First-principles data

We ran rev-vdW-DF2 on the dissociation of adsorbed SiHF2 into adsorbed SiHF and F on the Si/Ti-terminated Ti5Si3(0001) surface (remark: this method missed its lab check; the program warned about an electronic state; the barrier may be too low, as DFT didn't follow the whole path) and found that its forward activation barrier from the adsorbed reactant is 0.41 eV. When gaseous SiEt3Cl (name: chlorotriethylsilane) is calculated with G0W0@ωB97X-D3(BJ)//ωB97X-D3(BJ), the BE of occupied level 13 (levels counted from the highest, degeneracies grouped) is 16.4 eV. We ran rev-vdW-DF2 on Al/Rh-terminated RhAl(110) with one outermost Al atom replaced by Pd and found that its signed vertical distance of Pd above the clean slab's top atoms is 0.12 Å, its Pd displacement from the ideal lattice site is 0.12 Å, its distance between Pd and the closest Rh atom is 2.69 Å, its distance between Pd and the closest Al atom is 2.85 Å, its net charge on palladium (Bader partitioning) is -0.34 e and its maximum displacement of the host atoms is 0.14 Å. When Pd_2 cluster adsorbed on Al(111) (lowest form found, unreacted with the surface) is calculated with RPBE (remark: the same calculation in r2SCAN+rVV10 missed its lab check; this method wrongly makes the bulk metal magnetic), the energy per metal atom referenced to the bulk phase of the metal is -0.65 eV. When a threefold-coordinated Ge atom with one dangling bond and three Ge neighbours, near the interface between GeO2 and Ge(001) (1.5 Å into the Ge from interface 2, total charge 0, reaction: Ge• + NH3 → Ge-NH2 + H) is calculated with HSE06 hybrid DFT (remark: one path at one site in one model; the bonds that change differ from those named; the released atom ends up bonded, not free; not checked against measurements), the ETS − EIS is 1.37 eV. When W on Ti's site in rutile TiO2 (P42/mnm) (charge 0, spin 1, about Cs symmetry, nucleus: O with 2 Ti at 1.96 to 2.02 Å and 1 W at 1.98 Å, 3.47 Å from the atom with the most spin, mean of 2 alike) is calculated with DD-PBE0 on HSE06 geometries, the isotropic ¹⁷O hyperfine constant A_iso is 0.77 MHz, the electron–nuclear dipolar coupling constant T for ¹⁷O (A∥ = A_iso + 2T) is -3.05 MHz, the electric quadrupole interaction constant eQV_zz/h of O-17 is -1.58 MHz and the ∫(ρ↑ − ρ↓) dV over the atom's Voronoi cell is 0.045 electrons. When B interstitial migration in Au (Fm-3m, no. 225) is calculated with r2SCAN+rVV10 on rescaled r2SCAN geometries (remark: the same calculation in r2SCAN missed its lab check on diffusivities), the migration barrier for 3D diffusion without ZPE correction is 0.65 eV and the ZPE-corrected 3D migration barrier (ZPE from r2SCAN) is 0.64 eV. When a single H trapped at an O vacancy in amorphous In–Mg–O with an In:Mg cation ratio of 5:1 (mean over sites) is calculated with HSE06 + transition-state theory with r2SCAN prefactors (remark: a learned potential made the glass; not checked against measurements), the log₁₀ Γ (Γ in s⁻¹), minimum-barrier hop from metal-bonded H to hydroxyl, charge +1, T = 100 °C is -0.8, the log₁₀ Γ (Γ in s⁻¹), minimum-barrier hop from metal-bonded H to hydroxyl, charge +1, T = 250 °C is 3.1 and the log₁₀ Γ (Γ in s⁻¹), minimum-barrier hop from metal-bonded H to hydroxyl, charge +1, T = 400 °C is 5.4. We ran r2SCAN+rVV10 + harmonic transition-state theory on rescaled r2SCAN geometries and vibrations on Cl migration by the interstitial mechanism in RuO2 (P42/mnm) (at rest Cl takes a site of O and pushes that atom out, in the fastest direction, along [001], under 1 bar of Cl2, as if the solution stayed dilute and no compound formed) (remark: not checked against measurements; run without spin, though r2SCAN would give the crystal moments; one saddle of the network is mostly a move of host atoms, with an assumed prefactor; an unconverged hop may be higher; reaching this path from the most stable site may cost more) and found that its common logarithm of the permeability coefficient in atoms per metre per second at 100 °C is -62.6, its common logarithm of the permeability coefficient in atoms per metre per second at 400 °C is -27.0 and its common logarithm of the permeability coefficient in atoms per metre per second at 800 °C is -10.4. When an O atom (neighbours Ga at 1.83 Å (which has 4 O), Zn at 1.88 Å (3 O), Zn at 1.90 Å (3 O); 3.28 Å from the defect) at an O vacancy (charge 0; the missing O was bonded to 1 In and 2 Zn; nearest metals In at 1.7 Å, Zn at 1.7 Å, Zn at 2.9 Å, Ga at 3.1 Å and Ga at 3.3 Å) in low-density a-InGaZnO4 (ρ = 5.24 g/cm³) is calculated with LAK with a full core hole on r2SCAN geometries (remark: such values missed their lab check; a learned potential made the glass), the O K-edge onset energy relative to that of the same atom in the defect-free cell is 0.43 eV and the centre-of-gravity shift of the O K-edge absorption spectrum with respect to the same atom in the defect-free cell is 0.07 eV. We ran optB88-vdW//rev-vdW-DF2 on the dissociation of adsorbed CH3NCH2 into adsorbed CH3NCH and H on the Al/Ru-terminated RuAl(110) surface (remark: the same calculation in rev-vdW-DF2 missed its lab check) and found that its forward activation barrier from the adsorbed reactant is 0.03 eV and its transition-state level on the energy profile, with the gas-phase reactant as zero is -1.77 eV. When Br on Te's site in zinc-blende CdTe (F-43m) is calculated with r2SCAN+rVV10, the Bader charge on Br for defect charge state q = +1 is -0.61 e. When S on P's site next to a vacancy of Ga in zinc-blende GaP (F-43m) (charge -1, spin 1/2, about Cs symmetry, nucleus: Ga with 4 P at 2.33 to 2.38 Å, 2.33 Å from the atom with the most spin, mean of 2 alike) is calculated with DD-PBE0 on HSE06 geometries, the ∫(ρ↑ − ρ↓) dV over the atom's Voronoi cell is 0.007 electrons. We ran r2SCAN+rVV10 on interstitial B in GeAsSe (Pnna) (remark: the spin is unsure; a lower state may be missing) and found that its unpaired-spin count for q = +3 is 0.0, its unpaired-spin count for q = 0 is 1, its unpaired-spin count for q = -1 is 0.0, its unpaired-spin count for q = -2 is 1, its unpaired-spin count for q = -3 is 0.0 and its B local moment for q = 0 (PAW sphere) is 0.00 μB. We ran ωB97M-V/SMD//B3LYP-D4 with 12 explicit outer waters on the loss of H⁺ from the neutral complex [TaF2(OH)3(H2O)] to give [TaOF2(OH)2(H2O)]⁻ in water (remark: this method missed its lab check; the method's mean absolute error on like measurements is 1.6 log units) and found that its −log Ka at 25 °C is 3.1 and its standard Gibbs free energy of reaction at 25 °C is 17.6 kJ mol⁻¹. We ran dielectric-dependent range-separated hybrid r2SCAN on Fe substituting for Zr in free-standing monolayer 1T-ZrSe2 (remark: such values missed their lab check) and found that its double acceptor level (-/2-) above Ev is 1.51 eV, its double acceptor level (-/2-) below Ec is 0.32 eV and its ε(-1/-2) vs. vacuum is -4.99 eV.